Computed values

Task: estimate the MS1 result for Se substituting for Cl in LiH2OCl [Pmma] (1 in 8).
Answer: total spin moment ms of the cell 1 μB and maximum local spin moment 0.519 μB

Task: estimate the r²SCAN+D3(BJ) result for a N_O center (site 6 of 8) in MgCd2ZnO4 [Cm] (dopant: N, 12.5%).
Answer: total spin moment ms of the cell 1 μB and maximum local spin moment 0.646 μB

Q: What does GGA-PBEsol give for a Cd_Sn center in ilmenite ZnSnO3 (dopant: Cd, 12.5%)?
A: The total spin moment ms of the cell is 2 μB and the maximum local spin moment is 0.203 μB.

Task: estimate the DFT-LDA result for Se substituting for Cl in CdSnSCl2 [Cmcm] (1 in 12) (remark: doubtful: the moment doesn't fit the electron count, so bands are partly filled on this k-mesh).
Answer: total spin moment ms of the cell 0.848 μB and maximum local spin moment 0.270 μB

Task: estimate the GGA-PBEsol result for a Sn_P center in LaCrP2O8 [P-3] (1 of 6 replaced).
Answer: total spin moment ms of the cell 8 μB and maximum local spin moment 2.170 μB

Q: What does rMS-RPBEl give for a V_S (q = 0) center (2-fold site) in MnBi2GeS6 [R3] (30-atom supercell) (remark: not the ground state; doubtful: the cells may differ in a second way, such as a distortion that only some of them made, so their differences needn't come from the stated change)?
A: The total spin moment ms of the cell is 13 μB and the maximum local spin moment is 4.260 μB.

Q: What does GGA-PBEsol give for a V_H (q = 0) center in CsH [P-6m2] (36-atom supercell)?
A: The total spin moment ms of the cell is 1.002 μB and the maximum local spin moment is 0.016 μB.

Q: What does GGA-PBEsol give for a V_P (q = 0) center in a sheet of ZnPS3 (30-atom supercell)?
A: The total spin moment ms of the cell is 1 μB and the maximum local spin moment is 0.168 μB.

Q: What does GGA-PBEsol give for a Sc_Ca center in CaF2 [Pnma] (1 of 8 replaced)?
A: The total spin moment ms of the cell is 1 μB and the maximum local spin moment is 0.574 μB.

Q: What does GGA-PBEsol give for a Te_Ta center in Ta2VO6 [P42/mnm] (1 of 8 replaced) (remark: not the ground state)?
A: The total spin moment ms of the cell is 11 μB and the maximum local spin moment is 1.881 μB.

Q: What does HSE give for Ge substituting for In in Ba2In2O5 [P4/mmm] (25% Ge) (remark: doubtful)?
A: The total spin moment ms of the cell is 0.500 μB and the maximum local spin moment is 0.048 μB.

Task: estimate the GGA-PBEsol result for a V_Cd (q = 0) center (site 2 of 2) in Cd4ZnTe5 [I-4m2] (30-atom supercell) (remark: doubtful: the moment doesn't fit the electron count, so bands are partly filled on this k-mesh).
Answer: total spin moment ms of the cell 1.048 μB and maximum local spin moment 0.092 μB

Q: What does GGA-PBEsol give for a V_Cs (q = 0) center in CsBC4N4 [I41/a] (40-atom supercell)?
A: The total spin moment ms of the cell is 0.998 μB and the maximum local spin moment is 0.026 μB.

Q: What does r²SCAN give for an Ag_V center in alpha-Zn3V2O8 (1 of 4 replaced)?
A: The total spin moment ms of the cell is 4 μB and the maximum local spin moment is 0.787 μB.

Task: estimate the optB88-vdW result for a Ge_Bi center (site 2 of 2) in Sr2Bi2O5 [P21/m] (1 of 8 replaced).
Answer: total spin moment ms of the cell 1 μB and maximum local spin moment 0.405 μB

Q: What does HSE give for a Bi_Ba center in Ba2NbIrO6 [Fm-3m] (1 of 8 replaced) (remark: doubtful)?
A: The total spin moment ms of the cell is 1 μB.